{"compound": "rhombohedral Pt4Au3", "space_group": "#166", "method": "EAM (force field)", "modulus of rigidity (Hill average) [GPa]": 35.12, "Young's modulus (Voigt–Reuss–Hill average) [GPa]": 99.46, "elastic stiffness constant C11 [GPa]": 290.2, "elastic stiffness constant C12 [GPa]": 192.8, "elastic stiffness constant C13 [GPa]": 157.2, "elastic stiffness constant C33 [GPa]": 217.9}